| Crystal | Space group | Case | measured | Method | Result |
|---|---|---|---|---|---|
| LaMoO5 | P21/c | - | - | r²SCAN | magnetization M 0.00 Bohr magnetons per atom |
| ZrPt2In7 | I4/mmm | (105) surface | - | r²SCAN | γ_surf 0.88 J/m² |
| 1T-HfSe2 | - | - | - | vdW-DF3-opt2 | magnetization M 0.00 Bohr magnetons per atom |
| TlAgPbAs2S5 | P-1 | - | density 5.8 g/cm³ (hatchite, calculated from X-ray cell) | r²SCAN+rVV10 | crystal density 5.78 g/cm3; energy relative to competing phases -9 meV per atom; cohesive energy of the solid 3.36 eV per atom |